PBEsol ΔSCF on r2SCAN geometries gives the Ge<sub>Al</sub>–Hf<sub>Al</sub> pair in sapphire (alumina) (charge 0, atom: O with 2 Al at 1.78 to 1.79 Å and 1 Hf at 2.04 Å, 2.0 Å from the defect) (remark: such values missed their lab check) an O 1s core-level shift (CLS) referenced to the ideal bulk crystal of -0.91 eV.
ωB97X-D3(BJ) gives the gas-phase protolysis TaCl2F3 + HCl → TaCl3F2 + HF an entropy change of the reaction at 298 K and 1 bar of -12.5 J/(mol K) and a ΔZPE_rxn of 4.1 kJ mol⁻¹.
PBEsol on HSE06 geometries gives the La<sub>Hf</sub>–S<sub>O</sub> pair in monoclinic hafnium oxide (charge 0, spin 1/2, on the O site with 3 Hf at a mean 2.08 Å, about C1 symmetry, nucleus: Hf with 7 O at 2.05 to 2.26 Å and 1 S at 2.74 Å, 2.74 Å from the atom with the most spin) (remark: this charge is never the stable one; the isotropic part lacks core polarization) an A<sub>iso</sub>(¹⁷⁷Hf) of -8.98 MHz and an axial part (A∥ − A<sub>iso</sub>)/2 of the ¹⁷⁷Hf hyperfine tensor of 0.23 MHz.
ωB97M-V//ωB97X-D3(BJ) predicts that the reactant complex of the gas-phase ligand exchange WH2Br3 + BH3 → WH3Br2 + BH2Br (doublet) (remark: not checked against measurements; strong spin-orbit coupling is left out) has a relative enthalpy at 298 K (vs. separated reactants) of -113.1 kJ mol⁻¹.
r2SCAN gives the O atom (of those within 4 Å) whose 1s level changes most at an O vacancy (charge +2) in amorphous In-Ga-Zn-O (In:Ga:Zn = 3:2:1) (remark: such values missed their lab check; a learned potential made the glass; some sites aren't minima in HSE06; some sites include a lasting rearrangement of the glass) a 36-site mean of the magnitude of C_Q = eQV_zz/h for O-17 of 3.92 MHz, a ¹⁷O C_Q magnitude (min of 36 sites) of 1.52 MHz, a max abs(C_Q) of ¹⁷O over 36 sites of 6.63 MHz, a 1σ width of the distribution of oxygen-17 quadrupolar coupling (C_Q) magnitudes over 36 sites of 1.36 MHz, a ¹⁷O C_Q magnitude (mean of the 4 sites with 2 In and 1 Ga neighbors) of 4.57 MHz and an average absolute quadrupolar coupling constant C_Q of O-17, 5 sites bonded to 2 In, 1 Ga and 1 Zn of 3.07 MHz.
PBEsol (partly with r2SCAN force constants) + T-matrix and Boltzmann transport gives the point defect Y<sub>In</sub> in bixbyite indium oxide (space group No. 206) (1 × 10²⁰ cm⁻³ defects in the +2 charge state on C2 indium sites, relaxation time approximation at 300 K, excluding phonon scattering by free carriers) (remark: the same calculation in r2SCAN missed its lab check on dopants that give free carriers; the defect's scattering is probably a little low) a phonon frequency at 50% cumulative lattice thermal conductivity of 1.3 THz and a phonon mean free path ℓ at which the normalised accumulated κ is 50% of 120 nm.
r2SCAN+rVV10 predicts that the etch step *GaBr2 + Br2(g) → *GaBr2-Br + Br (on 1 P), where Br is shared with Ga (Br2 splitting its Br-Br bond; once the site has reacted with 2 Br2) on bare GaP(110) (1.25 nm² cell) (remark: charges from the smooth valence density) has an overall Bader (AIM) charge on the atoms of gas-phase origin with the products adsorbed on the surface of -0.85 e.
r2SCAN predicts that a Ga atom (bonded to 4 O at 1.85 to 1.88 Å) in glassy Ga<sub>2</sub>O<sub>3</sub> (defect-free quenched configuration #6) (remark: such values missed their lab check; a learned potential made the glass) has a ⁷¹Ga C_Q of 8.1 MHz and a η (EFG) of 0.85.
r2SCAN+rVV10 predicts that the band of the antisymmetric Si-Cl stretch of Cl bonded to Si (2 modes per cell) at the reacting site after the step O-SiMe3* + SiCl4 → O-SiCl3* + SiMe3Cl (earlier: SiMe3(NMe2) binds at O-H and loses NMe2 as HNMe2) on SiO<sub>2</sub>(101) (α-cristobalite, 4.9 single silanols/nm²) (cell area 1.6 nm²) (remark: such values missed their lab check in r2SCAN+rVV10; the product may have lower forms) has an intensity-weighted average harmonic wavenumber of 610 cm^-1 and an ω<sub>harm</sub> (D in place of H) of 600 cm^-1.
r2SCAN gives AlN:Sn (P6_3mc, N_Sn = 6.7×10²⁰ cm⁻³, substitutional on 1.39% of the Al sublattice) (periodic dopants in the neutral charge state, lattice vectors of the r2SCAN-relaxed undoped host, spin-orbit effects omitted) (remark: not checked against measurements) a computed mean energy of the minority-spin Sn s level in the gap (above the valence band edge) of 4.49 eV, a computed bottom of the minority-spin Sn s level in the gap (above the valence band edge) of 4.37 eV, a computed top of the minority-spin Sn s level in the gap (above the valence band edge) of 4.54 eV, a filling of the minority-spin Sn s level in the gap of 0.0 % and a share on Sn of the minority-spin Sn s level in the gap of 30 %.
optB88-vdW//rev-vdW-DF2 predicts that MoCl<sub>5</sub>* → MoCl<sub>4</sub>* + Cl* over Si-terminated tetragonal MoSi<sub>2</sub>(112) in the presence of 6.5 CH<sub>3</sub> per nm² (surface cell area 1.24 nm²) (remark: the same calculation in rev-vdW-DF2 missed its lab check on clean surfaces' barriers; the layer has a lower arrangement that the search missed; the surface itself rearranges; may include a further rebuilding of the surface; it binds differently on the clean surface) has a coverage-induced shift of the transition-state energy from its clean-surface value, both relative to the gas phase of 2.49 eV.
PBEsol (partly with r2SCAN force constants) + T-matrix and Boltzmann transport gives the point defect Ni<sub>i</sub> in baddeleyite (zirconia) (q = +2, defect density 1×10²⁰ cm⁻³, without phonon-carrier scattering, orientational average) (remark: the same calculation in r2SCAN missed its lab check on dopants that give free carriers; the defect's scattering is probably a little low; the host's anharmonic force constants fit less well than usual) a lattice thermal conductivity κ<sub>L</sub> at 300 K for a boundary mean free path of 20 nm of 4.61 W m-1 K-1, a lattice thermal conductivity κ<sub>L</sub> at 300 K for a boundary mean free path of 100 nm of 6.64 W m-1 K-1 and a lattice thermal conductivity κ<sub>L</sub> at 300 K for a boundary mean free path of 1000 nm of 8.68 W m-1 K-1.
r2SCAN on r2SCAN+rVV10 geometries predicts that the reaction Si-N + HCl → Si-Cl + H-N of one molecule with one Si-N bond in silicon-rich hydrogenated amorphous silicon nitride (SiN:H) with 13% H (modelled as Si52N56H16) (at one 1.75 Å bond picked as typical, with the attacked Si bonded to 1 H and 3 N, and the leaving N to 3 Si at angles of 108° and 133° to the bond) (remark: not checked against measurements; the glass is a bond-switching model) has a ΔE(free molecule + empty glass → pre-reaction complex) of 1.53 eV.
PBEsol predicts that interstitial B at the 1/2⟨110⟩ 60° dislocation in Pt (space group Fm-3m) (Burgers vector 1/2⟨110⟩, line along ⟨110⟩, glide plane (111), one defect per 8.3 Å of line) (remark: the same calculation in r2SCAN missed its lab check in other metals) has a binding energy to the dislocation (positive = attractive) of 0.85 eV.
r2SCAN+rVV10 predicts that the polar Pca2₁ phase of ZrO<sub>2</sub> with 12.5 cat.% La and compensating vacancies on 3.12% of O sites (epitaxial constraint: polar phase (001), biaxial strain 0%, orientation of lowest energy for this phase, 1 SQS, Zr<sub>28</sub>La<sub>4</sub>O<sub>62</sub>) (remark: not checked against measurements; the best-oriented polar phase is strongly distorted) has a smallest pseudocubic lattice constant of 5.140 angstrom, a length of the middle pseudocubic axis of 5.195 angstrom and a longest pseudocubic lattice parameter of 5.275 angstrom.
RPBE gives an ordered alloy with Ti substituting for 1 of 16 W atoms in tungsten (space group No. 229) (uncharged W<sub>15</sub>Ti ordered cell, symmetry Pm-3m, pulled along [100] under uniaxial stress) (remark: not checked against measurements; earlier instabilities weren't tested) an ideal strength in tension (first peak of the true stress vs. strain curve) of 28.6 GPa, a nominal tensile strain at the stress maximum of 16.1 % and an ideal tensile strength change (σ<sub>alloy</sub> − σ<sub>host</sub>)/σ<sub>host</sub> of 4.3 %.
r2SCAN predicts that the point defect Ti<sub>i</sub> in zirconium silicate (space group No. 141) has a titanium Bader net charge at a total defect charge of +4 of 2.27 e, a titanium Bader net charge at a total defect charge of +3 of 1.99 e, a titanium Bader net charge at a total defect charge of +2 of 1.69 e, a titanium Bader net charge at a total defect charge of -1 of 1.53 e and a titanium Bader net charge at a total defect charge of -2 of 1.36 e.
r2SCAN+rVV10 gives (Mg, Si) co-doped layered hexagonal Al<sub>0.67</sub>Sc<sub>0.33</sub>N with 4.17% Mg and 4.17% Si on the cation sites, layers held flat (relaxed lattice parameters and positions (zero stress), one Al<sub>28</sub>Sc<sub>16</sub>Si<sub>2</sub>Mg<sub>2</sub>N<sub>48</sub> SQS, no configurational averaging) (remark: not checked against measurements) an a of 3.438 angstrom and a lattice parameter c of 4.267 angstrom.
optB88-vdW//rev-vdW-DF2 gives the surface reaction H<sub>2</sub>O_ads → OH_ads + H_ads on Ir(111) with 2.9 × 10¹⁴ cm⁻² of preadsorbed CH<sub>2</sub>CHCH<sub>2</sub> (surface cell area 1.03 nm²) (remark: the same calculation in rev-vdW-DF2 missed its lab check on clean surfaces' barriers; any barrier to entering the layer is left out) a TS energy vs. gas-phase reactant of 0.28 eV.
HSE06 predicts that the point defect Fe<sub>Hf</sub> in hafnon (hafnium silicate) (charge 0, spin 3, about C1 symmetry, nucleus: O with 1 Si at 1.67 Å and 1 Hf at 2.14 Å, 2.8 Å from the atom with the most spin) (remark: the ground state is unsure) has a l = 1 component of the spin population in the atom's PAW sphere of 0.594 electrons.
HSE06 on r2SCAN geometries gives an O atom (bonded to 3 In and 1 Zn at 2.02 to 2.39 Å) in amorphous In-Ga-Zn-O (In:Ga:Zn = 4:1:1) (defect-free quenched configuration #6) (remark: such values missed their lab check; a learned potential made the glass) a NQCC C_Q for ¹⁷O of -3.39 MHz.
PBEsol predicts that an isolated Ag adatom at the A step of stepped Rh(111) (square microfacet) has an energy at the lower step edge relative to the terrace of -0.695 eV.
PBE0-D3(BJ)//ωB97X-D3(BJ) (ωB97X-V for some structures) gives the gas-phase reaction MoOF4 + Si(OCH3)(OSiH3)3 → Mo(OSi(OSiH3)3)(CH3O)F4 (second reactant: a molecular model of a methoxy group; surface modeled: silica) (remark: not checked against measurements) a Δ‡H at 298 K (singlet PES, referenced to separated reactants) of 48.6 kJ mol⁻¹.
PBEsol gives randomly distributed O interstitials in vanadium disilicide (space group No. 180) (concentration of 3.2 per 100 lattice sites, magnetic moments initialized parallel) (remark: the interstitials may not be on their most stable site) a DOS at E<sub>F</sub> of 0.57 states/(eV atom).
r2SCAN gives a Zn atom (bonded to 4 O; 2.62 Å from the defect) at interstitial H (charge -1; as a hydroxyl; nearest metals Zn at 2.6 Å, Zn at 2.6 Å, Zn at 2.6 Å, Ga at 2.6 Å and Zn at 2.8 Å) in amorphous In-Ga-Zn oxide (In:Ga:Zn = 1:3:6) (remark: not checked against measurements; a learned potential made the glass; it may ionize in a larger cell; metals trap two of the electrons, and in HSE06 such forms are almost never as stable as charge +1; includes a lasting rearrangement of the glass; without the cell's charged background, about 0.2 eV higher per unit of positive charge; with the core hole its sign may differ) a Zn 1s binding energy shift without final-state effects, relative to the Zn average in the defect-free film of 0.42 eV and a ΔE<sub>B</sub>(Zn 1s, initial state) with respect to the same site in the defect-free cell of 0.12 eV.
HISS predicts that V_Ga near the SiO<sub>2</sub>/GaN interface on the polar faces of GaN (d = 1.2 Å from interface 2 into GaN, (000-1) N-face of GaN abutting SiO<sub>2</sub>, NN: 4 N) (remark: one site in one model; one charge is only metastable; includes a wider rearrangement of the stack; not converged with the cell's size; the same calculation in HSE06 missed its lab check) has a trap energy E<sub>T</sub> − E<sub>V</sub> for the +4/+3 transition, with respect to the GaN valence band of -0.23 eV.
r2SCAN gives an O vacancy near the interface of ZrO2/SiO2 on Si(001) (0.8 Å into the amorphous SiO2 from interface 3, the second interface of SiO2 with ZrO2, at a site bonded to 1 Si + 2 Zr) (remark: one site in one model; a metastable level in HSE06; a nearby site is lower; a lower state of another sort isn't counted; the same calculation in HSE06 missed its lab check) a thermodynamic transition level ε(+1/0) relative to the Si valence band maximum of 0.01 eV.
rev-vdW-DF2 predicts that the saddle-point configuration for an inward F hop at the Sc-terminated ScSi(010) surface (axes c < a < b, 1.7 F atoms/nm², between its most stable site up to 2.15 Å deep and that 2.15 to 4.3 Å deep) has a largest atomic displacement in the host lattice of 0.57 angstrom and a host strain energy E<sub>strain</sub> of 1.33 eV.
r2SCAN molecular dynamics predicts that the recoil ejection of CuCl from the surface of initially bare Cu(100), then modified (added Cl: 7.9 per nm²) (kick along the outward normal to the group CuCl as a whole with ligands that it shared with its neighbours, which has 8 Cu-Cu, 1 Cu-Cl and 3 Cl-Cu bonds to the surface and whose Cu lies 1.66 Å below the highest atom, 1.01 nm² cell at 0 K, one trajectory after a recoil of 6.533 eV) has a spin magnetic moment within the atom-centered spheres of the CuCl at 15.45 fs into the trajectory of 0.00 μ_B, a spin magnetic moment within the atom-centered spheres of the CuCl at 31.66 fs into the trajectory of 0.00 μ_B, a spin magnetic moment within the atom-centered spheres of the CuCl at 48.14 fs into the trajectory of 0.00 μ_B, a spin magnetic moment within the atom-centered spheres of the CuCl at 68.43 fs into the trajectory of 0.00 μ_B, a spin magnetic moment within the atom-centered spheres of the CuCl at 85.9 fs into the trajectory of 0.00 μ_B and a spin magnetic moment within the atom-centered spheres of the CuCl at 107.22 fs into the trajectory of 0.00 μ_B.
PBEsol on r2SCAN geometries predicts that vacancy-mediated iridium diffusion in titanium disilicide (space group No. 70) (Ti-substitutional, in a pair with V_Ti, axes chosen so that c > b > a, rich limits at Δμ<sub>i</sub> = 0 or zero vacancy formation energy, whichever is reached first, without other compounds) (remark: the same calculation in r2SCAN missed its lab check; an upper bound; diffusion in real samples may be far faster) has an activation energy of diffusion with equilibrium vacancies, Ti-rich of 7.95 eV and an activation energy of diffusion with equilibrium vacancies, Si-rich of 5.94 eV.
PBEsol (partly with r2SCAN force constants) + T-matrix gives Mo on In's site in wurtzite InN (space group P63mc) (charge +3) (remark: not checked against measurements; the defect's scattering is probably a little low; a charged defect's resonance can depend on the cell's size; the change in the bonds probably reaches beyond the atoms calculated; from a small supercell, whose images affect the defect strongly; the host's gap nearly or wholly closes in this functional) a frequency of the lowest phonon-scattering resonance, sharp or broad, determined from scattering phase shifts of 5.5 THz.
r2SCAN on r2SCAN+rVV10 geometries predicts that the adsorbed product of the step InMe3 → InMe2* + Me* on clean InAs(110) surface (surface concentration Γ = 0.64 nm⁻²) (remark: the product may have lower forms) has a vacuum-level shift upon adsorption (vs. the adsorbate-free surface) of -0.33 eV.